Simulation summary

1. Ti3Ir2AlB4 [P63/mmc], (10-18) surface: DFT (r2SCAN) surface energy 2.55 J/m2
2. BaAg2GeS4 [I-42m]: an optimally tuned hybrid (PBE-based) tuned share of exact exchange at short range 28.2 %, spread of the Wannier function that it's tuned on 2.45 Å²